Ta4CN (space group #147) was studied in DFT-PBE (remark: doubtful: it includes the strain energy of another functional's geometry), where its formation energy per atom equals -0.85 eV per atom.